First-principles data

ZrSi$_2$ [Cmcm], absolute temperature 300 K by DFT-r2SCAN => frequency ω at which the normalized cumulative κ$_L$ reaches 50% 123 cm-1, frequency ω at which the normalized cumulative κ$_L$ reaches 90% 241 cm-1
Ga$_2$Te$_3$ [Cc], absolute temperature 600 K by r2SCAN+rVV10 => frequency ω at which the normalized cumulative κ$_L$ reaches 50% 30 cm-1, frequency ω at which the normalized cumulative κ$_L$ reaches 90% 67 cm-1
La$_2$O$_2$Te [I4/mmm], absolute temperature 300 K by DFT-r2SCAN => frequency ω at which the normalized cumulative κ$_L$ reaches 50% 65 cm-1, frequency ω at which the normalized cumulative κ$_L$ reaches 90% 325 cm-1
InGaN$_2$ [I$\bar{4}$2d], absolute temperature 300 K by DFT-r2SCAN => frequency ω at which the normalized cumulative κ$_L$ reaches 50% 80 cm-1, frequency ω at which the normalized cumulative κ$_L$ reaches 90% 190 cm-1
SrCuAs [P6$_3$/mmc], absolute temperature 300 K by DFT-r2SCAN => frequency ω at which the normalized cumulative κ$_L$ reaches 50% 67 cm-1, frequency ω at which the normalized cumulative κ$_L$ reaches 90% 128 cm-1
Sr6CdZr(BO3)6 [R-3], at 300 K by DFT-r2SCAN => frequency ω at which the normalized cumulative κ$_L$ reaches 50% 45 cm-1, frequency ω at which the normalized cumulative κ$_L$ reaches 90% 158 cm-1
ZnSnGe$_2$O$_6$ [C2/c], absolute temperature 300 K by DFT-r2SCAN => frequency ω at which the normalized cumulative κ$_L$ reaches 50% 73 cm-1, frequency ω at which the normalized cumulative κ$_L$ reaches 90% 348 cm-1
beta-LiVO(PO$_4$), absolute temperature 300 K by r2SCAN+U => frequency ω at which the normalized cumulative κ$_L$ reaches 50% 85 cm-1, frequency ω at which the normalized cumulative κ$_L$ reaches 90% 331 cm-1
K$_2$SiP$_2$ [Ibam], absolute temperature 600 K by r2SCAN+rVV10 => frequency ω at which the normalized cumulative κ$_L$ reaches 50% 60 cm-1, frequency ω at which the normalized cumulative κ$_L$ reaches 90% 291 cm-1
Sm$_2$MoO$_6$ [C2/c], absolute temperature 600 K by DFT-r2SCAN => frequency ω at which the normalized cumulative κ$_L$ reaches 50% 52 cm-1, frequency ω at which the normalized cumulative κ$_L$ reaches 90% 256 cm-1
Sr2VS4 [Pnn2], at 300 K by r2SCAN+rVV10 => frequency ω at which the normalized cumulative κ$_L$ reaches 50% 29 cm-1, frequency ω at which the normalized cumulative κ$_L$ reaches 90% 132 cm-1
Sr$_3$In$_2$P$_4$ [Pnnm], absolute temperature 600 K by r2SCAN+rVV10 => frequency ω at which the normalized cumulative κ$_L$ reaches 50% 44 cm-1, frequency ω at which the normalized cumulative κ$_L$ reaches 90% 114 cm-1
Li$_2$SiF$_6$ [P321], absolute temperature 300 K by DFT-r2SCAN => frequency ω at which the normalized cumulative κ$_L$ reaches 50% 67 cm-1, frequency ω at which the normalized cumulative κ$_L$ reaches 90% 120 cm-1
Ca$_3$Te$_2$S [P$\bar{3}$m1], absolute temperature 300 K by r2SCAN+rVV10 => frequency ω at which the normalized cumulative κ$_L$ reaches 50% 52 cm-1, frequency ω at which the normalized cumulative κ$_L$ reaches 90% 144 cm-1
BaGaSnH [P3m1], absolute temperature 600 K by DFT-r2SCAN => frequency ω at which the normalized cumulative κ$_L$ reaches 50% 60 cm-1, frequency ω at which the normalized cumulative κ$_L$ reaches 90% 94 cm-1
MgPdF$_6$ [P$\bar{3}$1c], absolute temperature 600 K by DFT-r2SCAN => frequency ω at which the normalized cumulative κ$_L$ reaches 50% 65 cm-1, frequency ω at which the normalized cumulative κ$_L$ reaches 90% 213 cm-1